Calculated properties

compound	symmetry	method	result
orthorhombic Ta4Ge	Pnnm	r2SCAN	ρ 15.16 g/cm^3; decomposition energy ΔE_d (compound minus competing phases) 101 meV per atom; cohesion energy 7.30 eV atom⁻¹; density of states at the Fermi level 0.82 per eV per atom
hexagonal FeRu	P63/mmc	r2SCAN	ρ 10.04 g/cm^3; cohesion energy 5.35 eV atom⁻¹; density of states at the Fermi level 0.782 per eV per atom